First-principles data

Q: What does PET-OMAD-S (machine-learned potential) give for Zn substituting for Ga in YCu3Ga2 (space group P6/mmm) (1 in 12)?
A: The energy of substitution is 0.26 eV.

Q: What does DFT-HSE06 give for Si-site Ir in wurtzite silicon carbide (2.78% Ir substitution) (remark: doubtful: the run may have ended in a false, metastable or unconverged electronic or spin state)?
A: The computed largest energy gap near the Fermi level is 1.641 eV, the computed electronic gap between occupied and empty levels is 0.000 eV, the total spin moment m_s of the cell is 0.500 Bohr magnetons and the largest local spin magnetic moment μ_spin is 0.240 Bohr magnetons.
In experiments on undoped SiC (2H, P63mc), the band gap is 3.3 eV.

Q: What does r2SCAN+rVV10 give for Pd-site Cu (site 1 of 4) in MoPd₉Ag₂ (space group P4/mmm) (1/18 substitution)?
A: The DOS near E_F (about ±0.4 eV) is 0.880 states/eV per atom.

Q: What does mBEEF give for Hf₈W₄Al₁₁Sn (space group C2/m)?
A: The DOS near E_F (about ±0.4 eV) is 0.590 states/eV per atom.

Task: estimate the DFT-r2SCAN result for S-site Te (next to 2 Ag and 2 As) in Ag₂AsS₃ (space group Cm) (1/15 substitution) (remark: doubtful: the cells may differ in a second way, such as a distortion that only some of them made, so their differences needn't come from the stated change).
Answer: mean distance between the dopant and its 4 nearest neighbours 2.765 Å

Q: What does DFT-r2SCAN give for Cl-site I in teepleite (Na₂H₄BO₄Cl) (1/4 substitution)?
A: The unit-cell edge length a is 7.368 Å, the lattice parameter c is 4.813 Å and the per-atom volume change ΔV/V_0 is 4.406 %.

Task: estimate the DFT-HSE06 result for Co₂Cu₅(100) surface (space group C2/m) (film 8.2 angstroms in thickness) (remark: doubtful: the cells may be in different spin or electronic states, so their differences needn't come from the stated change).
Answer: E_vac − E_F 4.37 eV

Task: estimate the HSE06+D3(BJ) result for S-site Cl (next to 2 In and 1 Sc) in ScInS₃ (space group Cc) (1/18 substitution) (remark: doubtful).
Answer: total spin moment m_s of the cell 0.000 Bohr magnetons and largest local spin magnetic moment μ_spin 0.000 Bohr magnetons